DFT results

Task: estimate the GGA-PBE result for Ba2Rh9B6 (#191).
Answer: computed band gap 0.00 eV

Task: estimate the HSE result for BiHgZnO3 (P2/m).
Answer: computed band gap 1.98 eV